First-principles data

With rev-vdW-DF2, we obtain for subsurface interstitial S under the Si-terminated MnP-type RhSi(011) surface (axes b < a < c, 1.3 S atoms/nm², most stable site up to 2.15 Å deep) (remark: metastable, as a structure with a displaced host atom lies over 1 eV lower) a vibrational frequency of S in the fixed host (lowest of three modes) of 346 cm⁻¹, a vibrational frequency of S in the fixed host (middle of three modes) of 396 cm⁻¹ and a vibrational frequency of S in the fixed host (highest of three modes) of 410 cm⁻¹.

Calculations on F-decorated Ge dangling bond with three Ge back-bonds near the nitrided GeO2/Ge(001) interface (distance from interface 2 into the Ge: 0.9 Å) with HSE06 hybrid DFT (remark: one site in one model; the site was built around H, so may be tight; a lower structure may be missing; not checked against measurements) yield a passivation reaction energy (negative if exothermic) exchanging atoms with F2 molecules (Fermi level at mid-gap of Ge) of -3.26 eV and a passivation reaction energy (negative if exothermic) from HF, releasing 1/2 H2 (Fermi level at mid-gap of Ge) of -0.36 eV.

Calculations on N(O)–Ba(Hf) in monoclinic hafnium dioxide (P21/c) (charge +2, spin 1/2, on the O site with 3 Hf at a mean 2.08 Å, about C1 symmetry, nucleus: Ba with 9 O at 2.32 to 3.16 Å and 1 N at 2.85 Å, part of the defect, 2.85 Å from the atom with the most spin) with r2SCAN on HSE06 geometries (remark: the isotropic part lacks core polarization) yield an isotropic ¹³⁷Ba hyperfine coupling a of 15.3 MHz and an axial ¹³⁷Ba hyperfine coupling b (A∥ = a + 2b) of 2.21 MHz.

Calculations on the gas-phase protolysis Al(CH3O)(CH3)Cl + CH3OH → Al(CH3O)2Cl + CH4 with ωB97M-V//ωB97X-D3(BJ) yield a Eckart tunneling factor at the highest transition state (100 °C) of 1, a Eckart tunneling factor at the highest transition state (200 °C) of 1, a Eckart tunneling factor at the highest transition state (300 °C) of 1 and a Eckart tunneling factor at the highest transition state (400 °C) of 1.

Calculations on F on O's site next to Si on Ge's site in α-quartz GeO2 (P3121) (charge 0, spin 1/2, about C1 symmetry, nucleus: O with 2 Ge at 1.74 to 1.78 Å, 1.78 Å from the atom with the most spin) with r2SCAN on HSE06 geometries (remark: this charge is never the stable one; in a test radical the isotropic part was over 25% off the all-electron value) yield an isotropic ¹⁷O hyperfine coupling a of -65.6 MHz and an axial ¹⁷O hyperfine coupling b (A∥ = a + 2b) of -21.8 MHz.

With RPBE at r2SCAN's lattice, we obtain for C on Si's site next to a vacancy of Si in 3C-SiC (F-43m) (3C polytype, charge -1, Cs symmetry, local vibrational mode: the highest of 3, mostly of atoms other than the defect's C, in a phonon gap) (remark: its lab check passed, but had no case like this) a harmonic wavenumber of 708 cm-1.

Calculations on the gas-phase oxidative addition Rh(EtCp)(CO) + HBr → RhH(EtCp)Br(CO) with ωB97X-D3(BJ) yield a Hirshfeld charge on the Rh in the product of 0.31 e.

With harmonic transition-state theory on RPBE//rev-vdW-DF2, we obtain for the reaction Ru(cymene)(tmm)* + O* → Ru(cyclo[C(CH(CH3)2)CHCHC(CH2)CHCH])(tmm)* + OH* on Ru(0001) precovered with 7.5 O per nm² (1.59 nm² cell, cymene: p-cymene, tmm: trimethylenemethane) (remark: may be too fast, as any rise to the separated fragments isn't counted) a log10 of the forward rate constant in s⁻¹ (200 °C, per site at unit coverages) of -4.8, a log10 of the forward rate constant in s⁻¹ (300 °C, per site at unit coverages) of -1.9 and a log10 of the forward rate constant in s⁻¹ (400 °C, per site at unit coverages) of 0.1.

Calculations on V(O)–Y(Zr) in monoclinic zirconium oxide (P21/c) (charge -1, on the O site with 3 Zr at 2.05 to 2.16 Å, atom: Zr with 6 O at 2.05 to 2.31 Å, 2.0 Å from the defect) with r2SCAN ΔSCF (remark: such values missed their lab check, which had only other elements) yield a core-level Zr 3d binding-energy shift (relative to the perfect crystal) of -1.30 eV, an initial-state part of the Zr 3d shift (relative to the perfect crystal) of -0.56 eV and a final-state (screening) part of the Zr 3d shift (relative to the perfect crystal) of -0.74 eV.

With DD-PBE0 on HSE06 geometries, we obtain for F(O)–F(O) in theta-aluminium oxide (S = 1/2 center of charge -1 and roughly C1 symmetry, on one O site coordinated by 3 Al at 1.83 Å on average and another by 3 Al at 1.79 Å on average) a net spin on all the Al atoms of 0.69 electrons, a net spin on all the F atoms of 0.04 electrons and a net spin on all the O atoms of 0.27 electrons.

Calculations on N on O's site next to Si on In's site in bixbyite In2O3 (Ia-3) (charge +4, C1 symmetry, local vibrational mode: the 2nd highest of 6 found about its light atoms, mainly a stretch of O-Si) with r2SCAN meta-GGA (remark: the defect has a further local mode, which wasn't calculated) yield a share of the mode's kinetic energy (on an O 1.61 Å from the defect's Si) of 0.44, a share of the mode's kinetic energy (on the defect's Si) of 0.41, a share of the mode's kinetic energy (on an O 1.64 Å from the defect's Si) of 0.08, a share of the mode's kinetic energy (on the defect's N) of 0.04 and an angle of the motion from a ⟨110⟩ direction (for the defect's Si) of 17 degrees.

Calculations on one N2 molecule in a-MgSiO3 (energetically preferred site in one glass model, centered 2.58 Å from the nearest atom of the unperturbed network, closest approach N–Mg at 2.44 Å) with r2SCAN+rVV10 (remark: not checked against measurements; a learned potential made the glass) yield a solution energy (from the free gas, negative if bound) of -0.28 eV and a zero-point correction to the solution energy of 0.05 eV.

Calculations on a surface O atom (bonded to O and 3 La; 2.7 Å below the adsorbate-free surface's top heavy atom) beside reacted XeF2 (split into Xe (with no bond to the surface) and 2 × F (on La)) on (0001)-oriented hexagonal La2O3 with a hydroxylated surface carrying 10.0 OH sites per nm² (0.83 nm⁻² coverage) with PBEsol ΔSCF on r2SCAN+rVV10 geometries (remark: its lab check passed, but had no case like this; one of several forms of this termination; the surface is metastable, as it has a lower form; other products may be lower; a little less sure, as it converged slowly) yield a core-level O 1s binding energy (from the vacuum level of the adsorbate-free surface, calibrated to one measured line) of 535.18 eV.

With optB88-vdW//rev-vdW-DF2, we obtain for the elementary step ZrBr2(ads) + H(ads) → ZrBr(ads) + HBr(ads) on Si-terminated ZrSi2(021) with axes c < a < b (remark: this method puts whole depositions too far uphill) a reaction energy (each species adsorbed separately) of 2.08 eV.

Calculations on a silicon vacancy close to the Si(001)/Al2O3 interface (4.6 Å into the Si from interface 1, upper (001) face of Si against Al2O3, site bonded to 4 Si, E_F at the Si VBM, vs. Si) with r2SCAN meta-GGA (remark: one site in one model; a nearby site is lower; a lower state of another sort isn't counted; not checked against measurements) yield a formation energy (charge +2) of 3.71 eV.

With HSE06 on r2SCAN geometries, we obtain for AlP (F-43m) with Cd on 3.12% of the Al sites (7.6×10²⁰ cm⁻³) (periodic array of neutral dopants, at the undoped r2SCAN lattice, no spin-orbit coupling) (remark: not checked against measurements) a shift of the valence band edge on doping (aligned at the host's cores) of 0.186 eV, a spectral weight kept by the valence band edge of 77 %, a share of the valence band edge on Cd of 6.0 %, a shift of the conduction band edge on doping (aligned at the host's cores) of 0.059 eV, a spectral weight kept by the conduction band edge of 98 % and a share of the conduction band edge on Cd of 1.5 %.

Calculations on randomly distributed substitutional Pd on Ru sites in ruthenium aluminide (RuAl) (Pm-3m) (concentration 24% on the ruthenium sublattice, 11.8 per 100 sites overall) with DFT (PBEsol) yield a density of 8.06 g/cm³ and a volume change from the perfect crystal with as many sites (uncertain by 0.5 points or more) of 1.0 %.

Calculations on Ga(Hf)–C(O) in ordered Hf0.5Zr0.5O2 (Pc) (polar orthorhombic phase, Hf and Zr in alternate (001) planes, charge 0, spin 1/2, on the O site with 2 Hf and 1 Zr at a mean 2.11 Å, about C1 symmetry, nucleus: O with 1 C at 1.44 Å, 1 Hf at 2.11 Å and 2 Zr at 2.24 to 2.83 Å, 1.44 Å from the atom with the most spin) with HSE06 hybrid DFT (remark: this charge is never the stable one) yield a net p spin on the atom (in its PAW sphere) of 0.044 electrons.

With DFT-LDA, we obtain for GaN, layered hexagonal, buckling suppressed by constraint, cation-site dopants Sr (4.17%) and Si (4.17%) (fully relaxed Ga44Sr2Si2N48 supercell, one special quasi-random structure) (remark: not checked against measurements) a lattice constant a of 3.311 Å and a lattice constant c of 4.655 Å.

Calculations on Pb on Mg's site in MgO (Fm-3m) (net spin 1 μB at charge +1 and 0 μB at charge 0) with HSE06 hybrid DFT yield a transition level above valence band (+1/0) of 3.10 eV and a transition level below conduction band (+1/0) of 3.44 eV.

With HSE06 on r2SCAN geometries, we obtain for an O atom (bonded to 1 Ga and 3 Zn; to 1 Ga and 2 Zn without the defect; 3.88 Å from the defect) at an O vacancy holding one H (charge -1; as H on metal; the missing O was bonded to 2 Ga and 1 Zn; nearest metals Ga at 1.7 Å, Ga at 2.0 Å, Zn at 2.2 Å, Ga at 3.6 Å and Ga at 3.6 Å) in gallium zinc oxide (amorphous, 1 Ga per 1 Zn) (remark: such values missed their lab check; a learned potential made the glass; metals trap two of the electrons) a quadrupole coupling C_Q of ¹⁷O of 2.80 MHz.

Calculations on the band of the bend of OH bonded to Si (mixed with the Si-O stretch of OH bonded to Si; motion of the slab's own bonds; 2 modes per cell) at the reacting site before the step O-H* + Mo(NMe2)4 → O-Mo(NMe2)3* + HNMe2 on α-cristobalite SiO2(101) surface with 4.9 single silanol groups per nm² (in-plane cell area of 1.6 nm²) with DFT (PBEsol) (remark: not checked against measurements; rough, from few k-points) yield an infrared intensity (per cell, summed over both in-plane directions) of 190 km/mol.

Calculations on the CH2NCH2* → CH2NCH* + H* step on the (001) face of Al/Cu-terminated η2-CuAl, indexed with b < c < a with harmonic transition-state theory on optB88-vdW//rev-vdW-DF2 (remark: the same calculation in rev-vdW-DF2 missed its lab check on barriers; only an estimate, as no saddle converged) yield a log10 of the forward rate constant in s⁻¹ (200 °C) of 4.0, a log10 of the forward rate constant in s⁻¹ (300 °C) of 5.6, a log10 of the forward rate constant in s⁻¹ (400 °C) of 6.7 and a log10 of the backward rate constant in s⁻¹ (300 °C, per site at unit coverages) of 8.3.

Calculations on AlSc (Pm-3m) with PBEsol on rescaled r2SCAN geometries yield a bulk density of states at the Fermi level of 0.380 states/(eV atom).